compound & symmetry & system & theory & remark & result \\
\hline
ordered Cs0.25K0.75Cl & Pm-3m, cubic & neutral potassium vacancy defect, supercell size: 32 atoms & PBE+D3 & - & net spin moment of the cell 0.973 μB; largest spin moment on one atom 0.075 μB \\
LiH2N & C2, monoclinic & neutral hydrogen vacancy defect (site 1 of 2), supercell size: 32 atoms & PBE & - & net spin moment of the cell 1 μB \\
Li4SSe & R-3m & Bi substituting for S, 1 in 4 & PBE+D3 & doubtful & net spin moment of the cell 0.926 μB; largest spin moment on one atom 0.773 μB \\
tetragonal BaSnF4 & - & bismuth substitutional on tin, sublattice concentration 1/4 & PBE+D3(BJ) & doubtful & net spin moment of the cell 0.333 μB; largest spin moment on one atom 0.072 μB \\
PbF4 & I4/mmm, tetragonal & neutral lead vacancy defect, supercell size: 25 atoms & LDA & - & net spin moment of the cell 4 μB; largest spin moment on one atom 0.923 μB \\
TiSnGe2O8 & Cmmm, orthorhombic & neutral germanium vacancy defect, supercell size: 24 atoms & PBEsol & doubtful: the moment doesn't fit the electron count, so bands are partly filled on this k-mesh & net spin moment of the cell 2.547 μB; largest spin moment on one atom 0.511 μB \\
Mg5ZnO6 & P2/m & N substituting for O (site 1 of 4), 1 in 12 & PBE+D3(BJ) & doubtful & net spin moment of the cell 1 μB \\
ordered Mg0.75Cd0.25S & R3m, rhombohedral & indium substitutional on cadmium, -1.5% (111) epitaxial strain, dopant fraction 1/4 & r²SCAN & doubtful & net spin moment of the cell 0.926 μB \\
CdS & R3m, rhombohedral & nitrogen substitutional on sulfur (site 3 of 7), dopant: N, 4.76% & LDA & doubtful & net spin moment of the cell 0.287 μB; largest spin moment on one atom 0.100 μB \\
Mg2TiSiO6 & R3, rhombohedral & neutral magnesium on the titanium site, supercell size: 40 atoms & RPBE & - & net spin moment of the cell 2 μB; largest spin moment on one atom 0.273 μB \\
ScAlN2 & P4/mmm & neutral Al vacancy, 32-atom cell & PBE & doubtful & net spin moment of the cell 0.003 μB; largest spin moment on one atom 0.001 μB \\
ordered W0.75Mo0.25S2 & Imm2, orthorhombic & antimony substitutional on molybdenum, sublattice concentration 1/4 & PBE+D3(BJ) & doubtful: the moment doesn't fit the electron count, so bands are partly filled on this k-mesh & net spin moment of the cell 0.777 μB; largest spin moment on one atom 0.078 μB \\